HSE06 on r²SCAN geometries run on amorphous In-Ga-Zn oxide (In:Ga:Zn = 3:1:2), O atom (bonded to 3 In and 1 Zn; 3.94 Å from the defect) at interstitial H (charge -1; as a hydroxyl; nearest metals In at 2.5 Å, In at 2.6 Å, Zn at 2.6 Å, Zn at 2.7 Å and Zn at 2.7 Å) (remark: such values missed their lab check; a learned potential made the glass; metals trap two of the electrons, and in HSE06 such forms are almost never as stable as charge +1; includes a lasting rearrangement of the glass) finished: C_Q (e²qQ/h) of ¹⁷O = -2.11 MHz
HSE06 ΔSCF on r²SCAN+rVV10 geometries run on aminated m-HfO₂(001) (3.8 μ-NH₂ nm⁻², 3.8 μ-OH nm⁻²), surface Hf atom (bonded to 5 O and N, and to C of the adsorbate; 1.3 Å below the adsorbate-free surface's top heavy atom) beside intact adsorbed CO, surface coverage 0.95 nm⁻² (remark: its lab check passed, but had no case like this; the surface is metastable, as it has a lower form; its calibration, in a metal, may not carry over; less sure for a transition metal in a compound) finished: BE(Hf 4f7/2) relative to E_vac of the surface prior to adsorption (single-line experimental calibration) = 20.59 eV
rev-vdW-DF2 run on Pt(111)-mediated conversion of the BOC(CH₃)(CHC(CH₃)(O)) adsorbate to acetylacetonate and B adspecies, acac: acetylacetonate (remark: this method missed its lab check) finished: activation energy from the adsorbed reactant = 1.71 eV
rev-vdW-DF2//r²SCAN+rVV10 run on OH/H-terminated GaAs(110), with one OH per surface Ga and one H per surface As, reaction O-H* + Hf(NMe2)4 → O-Hf(NMe2)3* + HNMe2 (first ligand exchange), A = 1.35 nm² per surface cell (remark: r2SCAN+rVV10 missed its lab check on barriers; a barrierless path may exist; a lower path may exist; a more strongly bound state lies off this path) finished: activation barrier relative to the adsorbed state = 0.01 eV
ωB97M-V//r²SCAN+rVV10 run on MoO₂Cl₂ on the GaN(101̄0) surface, terminated by F on the outermost Ga and H on the outermost N, one per atom, coverage 1.01 per nm², reacted: MoO2FCl2 (with F from the surface, on F and Ga) (remark: not checked against measurements; other products may be lower) finished: E_ads for reactive adsorption from the gas phase (negative if exothermic) = -1.19 eV
DD-RSH-CAM run on α-arsenic triselenide, gold at an interstitial site (remark: a lower state may be missing; spin-orbit coupling matters here, and is left out; less sure for a partly filled d or f shell; a charge may not be stable; this method missed its lab check) finished: (+2/+3) CTL above the VBM = 0.01 eV, (+2/+3) CTL below the CBM = 2.15 eV, (+1/+2) CTL above the VBM = 0.02 eV, (+1/+2) CTL below the CBM = 2.13 eV
r²SCAN+rVV10 run on clean Si(001)-2×1, gain peak (mostly the Ge-H stretch of GeH2 bonded to Ge) in the infrared difference spectrum (after less before, reacting groups only, field normal to the surface, 20 cm-1 line width) of the step Ge2H6(g) → Ge2H5* + H* (at the two atoms of one dimer (bare Si and bare Ge)), 2.4 nm² cell (remark: the product may have lower forms) finished: wave number (harmonic) = 2068 cm⁻¹
r²SCAN on r²SCAN+rVV10 geometries run on 2H-MoSe2 (P63/mmc) with I on 2.08% of the Se sites (6.7×10²⁰ cm⁻³), bulk layered crystal, periodic array of neutral dopants, at the undoped r2SCAN+rVV10 lattice (remark: not checked against measurements) finished: spin-orbit correction to the Fermi energy measured from the conduction band minimum of the undoped host with rigid bands at the same electron density = -0.001 eV
DFT-HSE06 run on 4H-silicon carbide (space group P6₃mc), gallium at the silicon position next to gallium at the silicon position, 4H polytype, charge -1, spin 1/2, on the hexagonal site of Si and the hexagonal site of Si, about Cs symmetry, nucleus: Si with 4 C at 1.82 to 1.90 Å, 1.82 Å from the atom with the most spin (remark: the isotropic part lacks core polarization) finished: isotropic HFCC of ²⁹Si = 22.4 MHz, anisotropic ²⁹Si hyperfine constant b (A∥ = a + 2b) = -0.15 MHz
transition-state theory on RPBE//r²SCAN+rVV10 run on amorphous SiO2 with 4.1 OH per nm², reaction (O)2Zr(C5H5)(NMe2)* + H2O → (O)2Zr(C5H5)(OH)* + HNMe2 (co-reactant's ligand exchange; following O-H* + ZrCp(NMe2)3 → O-Zr(C5H5)(NMe2)2* + HNMe2 and then O-H* + O-Zr(C5H5)(NMe2)2* → (O)2Zr(C5H5)(NMe2)* + HNMe2; the grafted Zr is bonded to two O of the surface), 1.45 nm² cell (remark: r2SCAN+rVV10 missed its lab check on barriers; a higher saddle may lie on the way; one patch of a glass that a learned potential made; the reference surface relaxed to a lower form) finished: lg(k/s⁻¹) for passage over the barrier from the adsorbed state at 300 °C = 5.0, lg(k/s⁻¹) for passage over the barrier from the adsorbed state at 400 °C = 5.8
binary-encounter-Bethe (BEB) theory on G0W0 levels//ωB97X-D3(BJ) run on gaseous SiCl3(NHtBu), name: (tert-butylamino)trichlorosilane (remark: not checked against measurements) finished: incident electron energy at maximum ionization cross section = 72 eV
r²SCAN with HSE06 band edges run on Ta3N5 (space group Cmcm), Ir on Ta's site, on the 8f site with 6 N neighbours at a mean 2.09 Å (remark: spin-orbit coupling matters here, and is left out; less sure for a partly filled d or f shell; a charge may not be stable) finished: (+4/+5) CTL above the VBM = 0.50 eV, (+4/+5) CTL below the CBM = 1.77 eV, (+3/+4) CTL above the VBM = 0.69 eV, (+3/+4) CTL below the CBM = 1.58 eV, (0/+1) CTL above the VBM = 0.93 eV, (0/+1) CTL below the CBM = 1.34 eV
LAK with a full core hole on r²SCAN geometries run on amorphous GaZnO_x (Ga/Zn = 5/1), O atom (neighbours Ga at 1.78 Å (which has 4 O), Ga at 1.79 Å (5 O); 2.93 Å from the defect) at an O vacancy (charge 0; the missing O was bonded to 3 Ga; nearest metals Ga at 1.4 Å, Ga at 1.5 Å, Ga at 2.1 Å, Ga at 3.2 Å and Ga at 3.3 Å), broadened by 1 eV, energy scale aligned to the experimental peak of ZnO (remark: such values missed their lab check; a learned potential made the glass) finished: rising-edge energy at 0.25 Mb in the O K-edge absorption spectrum = 531.50 eV, O K-edge XAS centroid (528–548 eV) = 538.68 eV, energy of the 1st of 3 peaks in the oxygen K-edge X-ray absorption spectrum = 533.5 eV, energy of the 2nd of 3 peaks in the O K-edge XANES = 537.9 eV, O K-edge absorption peak energy (3rd of 3 peaks) = 543.5 eV
HSE06 on r²SCAN geometries run on non-crystalline In–Ga–Zn oxide with [In]:[Ga]:[Zn] = 3:1:1, O atom (bonded to 2 In and 2 Ga; 3.68 Å from the defect) at interstitial H (charge +1; as a hydroxyl; nearest metals Ga at 2.4 Å, In at 2.6 Å, In at 2.7 Å, Zn at 2.8 Å and In at 3.0 Å) (remark: such values missed their lab check; a learned potential made the glass) finished: C_Q (e²qQ/h) of ¹⁷O = 3.00 MHz
harmonic transition-state theory on RPBE//rev-vdW-DF2 run on TiCl₂* + H* → TiCl* + HCl* step on the (0001) surface of Ti₅Si₃ with mixed Si/Ti termination (remark: the program warned about an electronic state; the path's real top is probably higher; probably too high; only an estimate, as no saddle converged) finished: log10 of the site-normalized forward rate constant in s⁻¹ at unit coverages, 200 °C = -17.5, log10 of the site-normalized forward rate constant in s⁻¹ at unit coverages, 300 °C = -11.8, log10 of the site-normalized forward rate constant in s⁻¹ at unit coverages, 400 °C = -7.8, log10 of the reverse rate constant in s⁻¹ at 300 °C, per site at unit coverages = 13.1
rev-vdW-DF2 run on Ru(CO)5 adsorbed on Al-terminated RuAl(100) precovered with 6.2 CO per nm², 1.61 nm² cell (remark: this method missed its lab check on clean surfaces) finished: E_ads (negative if bound) = -2.20 eV, change in adsorption energy relative to the clean surface (positive = weaker binding) = -0.02 eV
ωB97M-V//ωB97X-D3(BJ) run on the gas-phase abstraction GeH4 + CF3 → GeH3 + CHF3 finished: Eckart tunneling correction factor for the highest transition state at 100 °C = 1.2, Eckart tunneling correction factor for the highest transition state at 200 °C = 1.1, Eckart tunneling correction factor for the highest transition state at 300 °C = 1.1, Eckart tunneling correction factor for the highest transition state at 400 °C = 1
optB88-vdW//rev-vdW-DF2 run on surface step WO(C₂H₅)F₃* + H* → WOF₃* + C₂H₆* on the (110) face of tungsten (remark: the same calculation in rev-vdW-DF2 missed its lab check) finished: E_act vs. separately adsorbed reactants = 1.12 eV
RPBE//r²SCAN+rVV10 run on bare (010) face of beta-phase Ga₂O₃, reaction GaCl3(N2H4)2* + 3 H* (on O) → Ga vacancy holding 3 H + GaCl3(N2H4)2(g) at a top Ga atom (originally bonded to 3 O), surface area of 1.37 nm² per cell (remark: not checked against measurements; a state may be metastable; the surface is metastable, as it has a lower form) finished: E_des of the etch product = 0.87 eV
r²SCAN+rVV10 run on Gd-substituted polar orthorhombic HfO₂ with Gd on 12.5% of cation sites and 3.12% of the O sites vacant to compensate it, 0% biaxially strained (111) film, disorder represented by a single Hf₂₈Gd₄O₆₂ SQS, concerted polarization flip, polar and spacer layers exchanging roles (remark: not checked against measurements) finished: energy barrier for polarization reversal = 51.4 meV per formula unit, relative energy of the reversed state (initial state = 0, dopants not redistributed) = 45.2 meV per formula unit, spontaneous polarisation along c, taken as half the switched charge = 43.0 μC/cm2, Ps (⊥ film plane) = 25.0 μC/cm2
DFT-PBEsol run on zinc-blende InAs (space group F-43m), Co on In's site, charge -1, 3 unpaired electrons (remark: its small supercell probably lowers the symmetry; the host's gap nearly or wholly closes in this functional) finished: on-site spring constant k_min of cobalt in the most compliant direction = 9.1 eV/Å², intermediate principal value of the onsite force-constant tensor Φii of the cobalt atom = 9.1 eV/Å², Co self-force constant along the stiffest principal axis = 9.2 eV/Å²
r²SCAN+rVV10 run on freestanding (101)-oriented tetragonal ZrO₂ (P42/nmc) thin film with a thickness of 6 cation layers, indexed on a 3.6 × 3.6 × 5.2 Å cell, with 2 H2O taken up on each face, doped with 1 Ti for Zr per 45 Å² cell, dopants in the outermost cation layer (remark: not checked against measurements; sensitive to the arrangement of H; the k-mesh can miss a band edge) finished: IE (dopant-side face) = 7.11 eV, far-side ionization potential (IP) = 6.87 eV, electron affinity χ on the dopant side = 3.42 eV, electron affinity Eea of the film face away from the dopants = 3.17 eV, calculated VBM–CBM gap (counting any surface states) = 3.70 eV
r²SCAN-D4/SMD//B3LYP-D4 run on Si–N bond-breaking reaction between H₂F₃⁻ and a cluster mimicking silicon nitride (Si(NH₂)(OH)₂-N(SiH₃)₂) under aqueous conditions, 3 additional explicit H₂O, etchant at 1 mol L⁻¹, associative reaction path (remark: this method missed its lab check; probably overstates the barrier, as another protonated group would leave first; ωB97M-V's Si-N barriers are far below those from measured etch rates) finished: activation free energy at 25 °C (largest rise from the reactants or any earlier minimum, on or off the pathway) = 28.7 kJ mol⁻¹, common logarithm of the transition-state theory (TST) rate per bond per second in 1 molar etchant at 25 °C = 7.8
ωB97M-V/SMD//B3LYP-D4 run on aqueous H₂SO₅ oxidation of the Si–H bond in the SiGe model cluster Si(GeH₃)₃–H, one-step oxidation mechanism, with 3 additional explicit waters, etchant as a preformed complex at 1 M (remark: this method missed its lab check; the change with temperature is unreliable; B3LYP-D4 and ωB97M-V disagree, so the saddle may be misplaced; probably too high, as this functional overestimates saddles with a long O-O bond) finished: ΔG‡(80 °C, largest rise from reactants or any earlier minimum) = 146.1 kJ mol⁻¹, log10 of the reaction rate per bond in 1/s from the Eyring equation at 80 °C with the preassociated etchant complex at 1 M = -8.7, ΔG‡(130 °C, largest rise from reactants or any earlier minimum) = 155.4 kJ mol⁻¹, log10 of the reaction rate per bond in 1/s from the Eyring equation at 130 °C with the preassociated etchant complex at 1 M = -7.2